Simulation summary

According to PBEsol, wz-ZnO:Li,In with 8.33% Li and 8.33% In as percentages of all cation sites (relaxed lattice parameters and positions (zero stress), one Zn40Li4In4O48 SQS, no configurational averaging) (remark: not checked against measurements) has a lattice parameter a of 3.260 Å and a c lattice parameter of 5.196 Å.
According to r2SCAN+rVV10, a ferroelectric Pca2_1 HfO2(001) film sandwiched between O-terminated RuO2(100) electrodes under short-circuit conditions (8 cation planes thick, rutile RuO2 strained to fit the film, abrupt single-domain model, polarization counted from cubic fluorite, at the interface that the polarization points toward) (remark: not checked against measurements; an electrode reconstructed; the film reconstructed here) has a distance between the film's outermost cation plane and the first electrode plane of 1.43 Å, a buckling of the first electrode layer of 0.73 Å, an area-normalized Bader charge of the adjacent half-electrode of -2.26 e/nm², an average Bader charge per O atom in the film's outermost O layer of -1.14 e and a height of the film's outermost O atom relative to its last cation plane of 1.36 Å.
According to PBEsol, HfRuSi (P-62m) (r2SCAN structure) has a Fermi velocity averaged over the Fermi surface of 5.08 ×10⁵ m/s.
According to r²SCAN, an O atom (bonded to 2 In and 2 Zn; 2.93 Å from the defect) at interstitial H (charge +1; as a hydroxyl; nearest metals Zn at 2.3 Å, In at 2.6 Å, In at 2.7 Å, In at 2.8 Å and In at 2.9 Å) in amorphous phase of In-Ga-Zn-O with 5:1:3 cation stoichiometry (remark: not checked against measurements; a learned potential made the glass; without the cell's charged background, about 0.2 eV higher per unit of positive charge; with the core hole its sign may differ) has an O 1s BE shift (initial state only) vs. mean O BE of the defect-free film of -0.01 eV and an O 1s binding energy shift without final-state effects, relative to the same atom in the absence of the defect of -0.19 eV.
At the HSE06 level, Tm-doped m-ZrO2 (P21/c), 12.5 cat% Tm, with 3.12% compensating O vacancies (relaxed lattice parameters and positions (zero stress), one Zr28Tm4O62 SQS, no configurational averaging) shows a one third of the trace of the static dielectric tensor at fixed strain of 18.4, a lowest principal low-frequency permittivity at constant strain, electronic plus ionic of 16.2, an intermediate principal static κ at fixed strain of 18.7 and a highest principal static relative permittivity at constant strain of 20.3.
At the r2SCAN+rVV10 level, B-substituted wurtzite GaN (20.8% cation-site substitution) (no applied stress, one SQS realization with cell contents Ga38B10N48, uniformly poled (one domain)) (remark: not checked against measurements) shows a piezoelectric coefficient e31 of -0.47 C/m2, a piezoelectric coefficient e15 of -0.24 C/m2 and a clamped-film piezoelectric coefficient e31,f of -0.49 C/m2.
According to a collision-limit estimate on r2SCAN-D4//PBE0-D3(BJ) with Lindemann falloff, the gas-phase reaction Al(iPr-amd)Cl2 → AlCl2 + iPr-amd (iPr-amd: N,N'-diisopropylacetamidinate) (remark: not checked against measurements) has a log10 of an upper bound on the rate constant in s⁻¹ at 300 °C, in 100 Pa of N2 of -25.2.
According to r²SCAN, a Zn vacancy near the a-Al2O3/a-InGaZn4O7 heterojunction (2.4 Å deep in a-InGaZn4O7, measured from interface 1) (remark: one site in one model; shallow levels aren't counted; includes a wider rearrangement of the stack) has a stable charge state across the a-InGaZn4O7 band gap of -2 e.